{"compound": "monoclinic ZnGaInO4", "space_group": "No. 10", "system": "O_i-Al_Ga complex, Ga and Zn ordered in rows, charge -2, C1 symmetry", "method": "PBEsol at r2SCAN's lattice", "remark": "the structure may be metastable in r2SCAN", "⟨d(Al–O)⟩ over 3 O neighbors of the defect Al [Å]": 1.803, "bond length r(O–Ga) in the defect centre [Å]": 1.869}
{"compound": "zircon-type HfSiO4", "system": "V_O-Al_Si complex, charge +1, Cs symmetry", "method": "HSE06 at r2SCAN's lattice", "⟨d(Al–O)⟩ over 3 O neighbors of the defect Al [Å]": 1.709}